bare (111) face of platinum, inhibitor layer of butanethiol (bound by BuSH → C4H9S* + ½ H2), surface cell area 1.67 nm² by RPBE//r²SCAN+rVV10 (remark: r2SCAN+rVV10 missed its lab check on layers' densities and losses) -> reaction energy per added molecule (from 0 to 0.6 per nm²) -0.56 eV, reaction energy per added molecule (from 0.6 to 1.2 per nm²) -0.53 eV, reaction energy per added molecule (from 1.2 to 1.8 per nm²) -0.36 eV, reaction energy per added molecule (from 1.8 to 2.4 per nm²) -0.41 eV, reaction energy per added molecule (from 2.4 to 3.6 per nm²) -0.12 eV, reaction energy per added molecule (from 3.6 to 4.2 per nm²) 0.30 eV
low-density non-crystalline InGaZnO4 (mass density 5.53 g/cm³), Ga atom (bonded to 4 O; 3.65 Å from the defect) at an O vacancy holding one H (charge -1; as H on metal; the missing O was bonded to 1 In and 2 Ga; nearest metals Ga at 1.6 Å, In at 2.1 Å, Ga at 2.5 Å, Zn at 3.4 Å and In at 3.5 Å) by DFT (r2SCAN) (remark: such values missed their lab check; a learned potential made the glass; metals trap two of the electrons, and in HSE06 such forms are almost never as stable as charge +1; includes a lasting rearrangement of the glass) -> quadrupole coupling C_Q of ⁷¹Ga 18.2 MHz, field-gradient asymmetry η 0.59
electron-attachment-induced CO loss from gas-phase W(CO)2(N2) giving W(CO)(N2)⁻ by B2GP-PLYP-D3(BJ)//ωB97X-D3(BJ) (remark: not checked against measurements) -> thermochemical threshold energy at 0 K 1.33 eV
amorphous HfO2 with 6.7×10¹⁴ OH/cm², H2O adsorbed on a full inhibitor layer of butylamine (bound by BuNH2 + OH* → C4H10N* + H2O; 4.2 per nm²), surface cell area 1.19 nm² by rev-vdW-DF2//r²SCAN+rVV10 (remark: r2SCAN+rVV10 missed its lab check on layers' densities and losses; one patch of a glass that a learned potential made) -> molecular adsorption energy (negative if bound) -0.75 eV
elemental tantalum (Ta) (Im-3m), single vacancy (v_Ta) by PBEsol + defect scattering theory -> residual resistivity in the dilute limit 6.07 μΩ cm per at.%
the reaction Al(CH3)2* + MoCl5* → Al(CH3)2Cl* + MoCl4* on Mo(111) by harmonic transition-state theory on r²SCAN+rVV10//rev-vdW-DF2 (remark: the same calculation in rev-vdW-DF2 missed its lab check on barriers; no saddle was found on the path; further bonds break past the saddle) -> log10 of the backward rate constant in s⁻¹ (300 °C, per site at unit coverages) 7.5
wurtzite AlN alloyed with Mg and Ta at 25% and 12.5% of the cation sites, respectively, (0001) film, -1% biaxial strain, one Al30Mg12Ta6N48 SQS, lowest-barrier unconstrained switching path found, 48 f.u. by DFT (r2SCAN) (remark: not checked against measurements) -> switching barrier 61.6 meV per formula unit
wurtzite AlN alloyed with Mg and V at 25% and 12.5% of the cation sites, respectively, stress-free, Al30Mg12V6N48 SQS supercell, one configuration by r²SCAN+rVV10 -> effective coordination number of N 3.7, mean bond length of N 1.903 Å
single H trapped at an O vacancy in amorphous In–W–O with an In:W cation ratio of 14:1, q = -1, H–W = 1.76 Å, H–In = 2.30 Å, nearest O at 2.29 Å from H by DFT (r2SCAN) (remark: a learned potential made the glass; this method's wavenumbers just missed their lab check) -> highest harmonic wavenumber of H 1702 cm-1, Bader charge of H -0.40 e
rutile TiO2 with 2 Ti replaced by Mg and 2 oxygen vacancies in a supercell of 8 formula units, lowest-energy configuration found, relaxed to zero stress, space group P1, ideal rutile axes with a ≤ b, single domain at 0 K and constant strain by DFT (LDA) (remark: the same calculation in r2SCAN+rVV10 missed its lab check; the rutile cell is probably only metastable; undoped rutile TiO2 comes out much too soft) -> permittivity between fields of ±1 MV/cm (along b) 27.2, polarization induced by 1 MV/cm (along b, in the stiffer sense) 2.28 μC/cm², energy density stored at 1 MV/cm (along b, in the stiffer sense) 1.13 J/cm³, polarization induced by 1 MV/cm (along b, in the softer sense) 2.35 μC/cm², energy density stored at 1 MV/cm (along b, in the softer sense) 1.18 J/cm³
gas-phase negative ion formation via e⁻ + BCl2 → BCl + Cl⁻ by PBE0-D3(BJ)//ωB97X-D3(BJ) (remark: not checked against measurements) -> thermochemical threshold energy at 0 K 0.25 eV
a-InGaZnO (In:Ga:Zn = 1:1:2), 11 O atoms (those within 4 Å of the defect) at interstitial H (charge -1; as H on metal; nearest metals Ga at 1.6 Å, Ga at 2.4 Å, In at 2.4 Å, Zn at 2.5 Å and Zn at 3.2 Å) by DFT (r2SCAN) (remark: not checked against measurements; a learned potential made the glass; usually not the lowest form at this charge; without the cell's charged background, about 0.2 eV higher per unit of positive charge) -> mean initial-state O 1s binding-energy shift (relative to the same atoms without the defect) -0.07 eV